First-principles data

Au2SnS3 in Cmc21
functional: r2SCAN and r2SCAN+rVV10
largest Pockels coefficient: 2.06 pm/V
largest n3r: 38.3 pm/V
largest n3r over the permittivity along the field: 4.34 pm/V

AgAlSiTe4 in I-4, tetragonal
functional: r2SCAN and r2SCAN+rVV10
largest Pockels coefficient: 5.87 pm/V
largest n3r: 150 pm/V
largest n3r over the permittivity along the field: 14.5 pm/V

YInTeS in R3m, rhombohedral
functional: r2SCAN and r2SCAN+rVV10
largest Pockels coefficient: 6.28 pm/V
largest n3r: 166 pm/V
largest n3r over the permittivity along the field: 8.21 pm/V

K2Pb2O3 in I213, cubic
functional: r²SCAN
largest Pockels coefficient: 0.61 pm/V
largest n3r: 6.22 pm/V
largest n3r over the permittivity along the field: 0.64 pm/V
refractive index: 2.163

Zr2Se3S3 in Pm, monoclinic
functional: r2SCAN and r2SCAN+rVV10
largest Pockels coefficient: 3.53 pm/V
largest n3r: 84.4 pm/V
largest n3r over the permittivity along the field: 8.77 pm/V

NaSrAs in P-62m
functional: r2SCAN and r2SCAN+rVV10
largest Pockels coefficient: 2.27 pm/V
largest n3r: 44.6 pm/V
largest n3r over the permittivity along the field: 2.92 pm/V

In2TeSe2 in I41md, tetragonal
functional: r2SCAN and r2SCAN+rVV10
largest Pockels coefficient: 2.42 pm/V
largest n3r: 32.9 pm/V
largest n3r over the permittivity along the field: 4.36 pm/V

Mg2Zn3SeS4 in I-4m2, tetragonal
functional: r²SCAN
largest Pockels coefficient: 1.20 pm/V
largest n3r: 12.7 pm/V
largest n3r over the permittivity along the field: 1.67 pm/V

Cd2Ge2AsP3 in C2, monoclinic
functional: r²SCAN
largest Pockels coefficient: 5.02 pm/V
largest n3r: 198 pm/V
largest n3r over the permittivity along the field: 14.1 pm/V

CaZr(AsO4)2 in I-4m2
functional: r²SCAN
largest Pockels coefficient: 3.59 pm/V
largest n3r: 25.3 pm/V
largest n3r over the permittivity along the field: 2.32 pm/V

YScCF2 in P3m1
functional: r²SCAN
largest Pockels coefficient: 4.10 pm/V
largest n3r: 79.3 pm/V
largest n3r over the permittivity along the field: 2.69 pm/V

Y2Ag2Se3S in Cm, monoclinic
functional: r²SCAN
largest Pockels coefficient: 1.94 pm/V
largest n3r: 37.7 pm/V
largest n3r over the permittivity along the field: 2.25 pm/V

MgCdSeS in R3m, rhombohedral
functional: r2SCAN and r2SCAN+rVV10
largest Pockels coefficient: 1.97 pm/V
largest n3r: 21.9 pm/V
largest n3r over the permittivity along the field: 2.80 pm/V

aluminium thiophosphate (AlPS4) in I222, orthorhombic
functional: r2SCAN and r2SCAN+rVV10
largest Pockels coefficient: 1.43 pm/V
largest n3r: 10.2 pm/V
largest n3r over the permittivity along the field: 2.17 pm/V

DyAl3Cl12 in P3112, trigonal
functional: r2SCAN and r2SCAN+rVV10
largest Pockels coefficient: 0.37 pm/V
largest n3r: 1.46 pm/V
largest n3r over the permittivity along the field: 0.37 pm/V

Tl3TaSe4 in I-43m
functional: r2SCAN and r2SCAN+rVV10
largest Pockels coefficient: 0.40 pm/V
largest n3r: 7.74 pm/V
largest n3r over the permittivity along the field: 0.44 pm/V
refractive index: 2.69

lanthanum indium oxide (LaInO3) in P63cm, hexagonal
functional: r²SCAN
largest Pockels coefficient: 1.42 pm/V
largest n3r: 12.1 pm/V
largest n3r over the permittivity along the field: 0.82 pm/V

MgCd4S5 in I-4, tetragonal
functional: r2SCAN and r2SCAN+rVV10
largest Pockels coefficient: 2.97 pm/V
largest n3r: 33.5 pm/V
largest n3r over the permittivity along the field: 4.07 pm/V

LaInGeS4 in P21, monoclinic
functional: r2SCAN and r2SCAN+rVV10
largest Pockels coefficient: 3.62 pm/V
largest n3r: 67.7 pm/V
largest n3r over the permittivity along the field: 4.08 pm/V

YCu2ScO2Se2 in P4mm, tetragonal
functional: r²SCAN
largest Pockels coefficient: 5.70 pm/V
largest n3r: 121 pm/V
largest n3r over the permittivity along the field: 4.07 pm/V

Zn3Al2S6 in R3, rhombohedral
functional: r²SCAN
largest Pockels coefficient: 1.17 pm/V
largest n3r: 12.8 pm/V
largest n3r over the permittivity along the field: 1.65 pm/V

AsS2 in C2, monoclinic
functional: r2SCAN and r2SCAN+rVV10
largest Pockels coefficient: 14.1 pm/V
largest n3r: 285 pm/V
largest n3r over the permittivity along the field: 23.6 pm/V

Nb2FeNiSn2 in I-42d
functional: r²SCAN
largest Pockels coefficient: 2.78 pm/V
largest n3r: 331 pm/V
largest n3r over the permittivity along the field: 8.57 pm/V

K3B6O10Br in R3m, rhombohedral
functional: r²SCAN
largest Pockels coefficient: 1.07 pm/V
largest n3r: 4.30 pm/V
largest n3r over the permittivity along the field: 0.84 pm/V